{"compound": "monoclinic Cs4Al2O4(O2)", "space_group": "C2/m", "method": "r2SCAN0, of the electrons alone, at long wavelengths", "birefringence": 0.051, "refractive index": 1.636}
{"compound": "triclinic Sr3CaB8O16", "space_group": "P-1", "method": "r2SCAN, of the electrons alone, at long wavelengths", "birefringence": 0.091, "refractive index": 1.653}
{"compound": "rhombohedral B2P2O7F2", "space_group": "R-3", "method": "r2SCAN, of the electrons alone, at long wavelengths", "birefringence": 0.073, "refractive index": 1.530}
{"compound": "rhombohedral As2Te2Se", "space_group": "R-3m", "method": "HSE06+D3, of the electrons alone, at long wavelengths", "birefringence": 1.598, "refractive index": 6.219}